According to r2SCAN+D4, ordered Mg0.5Cd0.5S [R3m] (remark: doubtful: it includes the strain energy of another functional's geometry) has a ΔE_f of -1.27 eV per atom.
At the PBE level, Ge2ZrTiO8 [C222] shows a ΔE_f of -2.29 eV per atom.